Simulation summary

r²SCAN+rVV10 predicts that SrY2Te4 (P2/m) has a magnetic moment of 0.00 μB/atom.

r2SCAN gives SrOsNbO6 (P312) a magnetic moment of 0.00 μB/atom.

r²SCAN+D4 gives Li5BiS4 (R-3m) a magnetic moment of 0.00 μB/atom.

r²SCAN+rVV10 predicts that NiMn2P3O9F3 (P-3m1) has a magnetic moment of 0.00 μB/atom.

PBE predicts that Cs4HfSe4 (P-42_1c) has a magnetic moment of 0.00 μB/atom.

r²SCAN+U gives Pb2MnTeO6 (Fm-3m) a magnetic moment of 0.00 μB/atom.

r²SCAN+U gives CoOsF6 (R-3) a magnetic moment of 0.12 μB/atom.

r2SCAN predicts that K2LiAlH6 (P-3m1) has a magnetic moment of 0.00 μB/atom.

r²SCAN+rVV10 gives Rb2TlInSe4 (I-42m) a magnetic moment of 0.00 μB/atom.

r²SCAN+rVV10 gives Lu2SnTe4 (P2/c) a magnetic moment of 0.00 μB/atom.

r2SCAN predicts that V2Ni7Ge (C2/m) has a magnetic moment of 0.00 μB/atom.

r²SCAN+U predicts that Sr2TiReO6 (P4/mmm) has a magnetic moment of 0.00 μB/atom.

r2SCAN gives Nb2IrZn3 (P6_3/mmc) a magnetic moment of 0.00 μB/atom.

r2SCAN gives Sr3BN3 (P4/mmm) a magnetic moment of 0.00 μB/atom.

r²SCAN+D3 predicts that Sb(AsF6)F2 (P1) has a magnetic moment of 0.00 μB/atom.

PBE gives Eu2Rh2Ge (Immm) a magnetic moment of 2.71 μB/atom.

r2SCAN predicts that Fe9Co4Si3 (R-3m) has a magnetic moment of 1.70 μB/atom.

r²SCAN+rVV10 gives CsBaP7 (P2_1/m) a magnetic moment of 0.00 μB/atom.

r²SCAN+rVV10 gives Rb2Te2 (P-62m) a magnetic moment of 0.00 μB/atom.

r²SCAN+U+rVV10 gives K3Fe2Cl9 (R3m) a magnetic moment of 0.00 μB/atom.

r²SCAN+rVV10 predicts that HfBr2F (C2/m) has a magnetic moment of 0.00 μB/atom.

r2SCAN gives NaAu3Sn2 (C2/c) a magnetic moment of 0.00 μB/atom.

PBE predicts that MnSb2 (I4/mcm) has a magnetic moment of 0.00 μB/atom.

r2SCAN predicts that Co2Be3Si (I4/mmm) has a magnetic moment of 0.10 μB/atom.